Computed values

At the LDA level, AlBPN in P3m1 (remark: doubtful: it includes the strain energy of another functional's geometry) shows an energy of mixing from AlBN2 and AlBP2 in the P3m1 structure of -187.3 meV/atom.